First-principles data

Formula	Case	Method	Remark	Maximum interlayer shear stress for sliding out of AbC AbC stacking [MPa]
PtSSe/PtSe2 van der Waals bilayer sliding from AbC AbC to AbC BcA stacking, upper PtSSe layer with S facing PtSe2, Se facing vacuum and Pt in between	registry given bottom first, anions in caps, strained to a shared lattice constant a	LDA	not checked against measurements	2554